Q: What does DFT-r2SCAN give for TaSi2 (I4/mmm)?
A: The unscreened plasma energy ħω_pl is 5.9 eV, the square root of the mean-square Fermi velocity is 0.86 ×10⁶ m/s, the sum of the spin-up and spin-down DOS at the Fermi energy is 0.26 per eV per atom, the electron–phonon coupling constant λ is 0.31, the transport electron-phonon coupling constant is 0.32 and the λ_tr-weighted median phonon energy is 31 meV.
As measured, TaSi2 (P6222) has a plasma energy of 3.45 eV (optical).

Task: estimate the DFT-r2SCAN result for TiTaC2 (P4/mmm).
Answer: unscreened plasma energy ħω_pl 6.4 eV, square root of the mean-square Fermi velocity 0.78 ×10⁶ m/s, logarithmic average phonon frequency ω_log 34 meV, α²F(ω)/ω-weighted RMS phonon energy 48 meV, λ⟨(ħω)²⟩ 1200 meV² and energy below which phonons contribute 50% of the EPC constant λ 33 meV

Q: What does DFT-r2SCAN give for Nb3AsTe3 (P63/m)?
A: The unscreened plasma energy ħω_pl is 1.6 eV, the square root of the mean-square Fermi velocity is 0.28 ×10⁶ m/s, the sum of the spin-up and spin-down DOS at the Fermi energy is 0.33 per eV per atom, the electron–phonon coupling constant λ is 0.29, the transport electron-phonon coupling constant is 0.30 and the λ_tr-weighted median phonon energy is 14 meV.

Q: What does DFT-r2SCAN give for CaPdAl (Pbcm)?
A: The ħω_p,a is 2.4 eV, the ħω_p,b is 5.0 eV and the plasma frequency ω_p along c is 3.6 eV.